Computed values

Calculations on manganese tetraboride in Pnnm with r2SCAN, from the optical spectrum yield a plasma frequency of the conduction electrons of 2.49 eV.
With r²SCAN, we obtain for BiLaSn(150) in Cmcm a surface energy γ of 0.8 J/m2.
With Boltzmann equation in r2SCAN+U, we obtain for LiCr(CO3)2 in R-3 (temperature: 300) (remark: without scattering by spins) a κ_l,avg at room temperature from r²SCAN+U of 10.5 W/(m K), a minimum over directions of the lattice thermal conductivity κ_l at room temperature from Boltzmann transport using r2SCAN with a Hubbard U correction of 4.30 W/(m K) and a lattice thermal conductivity anisotropy κ_max/κ_min at room temperature (r2SCAN+U, BTE) of 3.16.
With r2SCAN+U, we obtain for O3TiTl2 in Pnma a bulk modulus B_0 of 25 GPa.
With r2SCAN, with independent particles, we obtain for Sc3ZrAu4 in Im-3m an imaginary refractive index k of the film at 248 nm of 1.58 and a Re(ñ) of the film at 248 nm of 2.67.
With r2SCAN+rVV10, we obtain for a (20-1)-oriented surface of hexachlorobenzene (C6Cl6) a surface energy γ of 0.1 J/m2.
With r²SCAN, we obtain for the (001) surface of Cs8AlO4 in I-42m (remark: perhaps lowered by a distortion) a surface energy γ of 0.1 J/m2.
With HSE, we obtain for Cu2LiS4V in P-42m a calculated E_gap of 2.0 eV.
Calculations on Au4Mg3Ta3W2 in P4/mmm with r²SCAN yield a ΔH_f of -0.3 eV per atom.
Calculations on L-SbOF in Pnma with r²SCAN yield a bulk modulus B_0 of 19 GPa.
Calculations on chalcopyrite BCuSe2 in I-42d with HSE (remark: without LO-TO splitting) yield a highest-frequency Γ mode without LO–TO splitting of 610 cm⁻¹.
Calculations on MgFeF4 in Cmmm (temperature: 300) with r2SCAN+U yield a Γ_4ph/Γ_total of heat-carrying phonons at room temperature (r2SCAN+U, BTE) of 13.4 % and a phonon mean free path at 50% cumulative lattice thermal conductivity at room temperature (BTE, r2SCAN+U) of 14.2 nm.